Simulation summary

r²SCAN predicts that tetragonal Y₂MgPd₂ (P4/mbm) has an elastic tensor component C11 of 103 GPa, an elastic tensor component C12 of 65.6 GPa, an elastic tensor component C13 of 70.4 GPa, an elastic tensor component C33 of 109 GPa, an elastic tensor component C44 of 34.7 GPa and an elastic tensor component C66 of 35.5 GPa.